First-principles data

Task: estimate the ωB97M-V//ωB97X-D3(BJ) result for the dissociation of IrH(PF$_{3}$)$_{4}$⁺ into IrH(PF$_{3}$)$_{3}$⁺ and PF$_{3}$ in the gas phase (remark: not checked against measurements).
Answer: dissociation energy at 0 K 1.85 eV

Task: estimate the ωB97M-V//ωB97X-D3(BJ) result for anion dissociation (NiF(OH)⁻ → Ni(OH) + F⁻, gas phase) (remark: not checked against measurements).
Answer: dissociation energy at 0 K 3.63 eV

Task: estimate the ωB97M-V//ωB97X-D3(BJ) result for TaHCl⁻ formation by gas-phase elimination of atomic Cl from TaHCl$_{2}$⁻ (remark: not checked against measurements; a ground state's spin is unsure).
Answer: dissociation energy at 0 K 4.92 eV

Task: estimate the ωB97M-V//ωB97X-D3(BJ) result for the gas-phase dissociation GeMeEt⁻ → GeMe⁻ + C2H5 (remark: not checked against measurements).
Answer: dissociation energy at 0 K 2.35 eV